Fr2MnFe(CN)6 (Fm-3m) / DFT-r2SCAN / net moment: 0.3 μB per atom